Task: estimate the r²SCAN result for K_Si in 3C-SiC [F-43m] (charge +1, 2 unpaired electrons).
Answer: smallest eigenvalue of the on-site force-constant matrix of K 9.5 eV/Å², on-site force constant of K along the intermediate principal axis 9.5 eV/Å² and on-site force constant of K along the stiffest direction 10.0 eV/Å²

Q: What does HSE give for K_Ga in wurtzite GaN [P63mc] (charge -2)?
A: The smallest eigenvalue of the on-site force-constant matrix of K is 10.3 eV/Å², the on-site force constant of K along the intermediate principal axis is 10.3 eV/Å² and the on-site force constant of K along the stiffest direction is 10.4 eV/Å².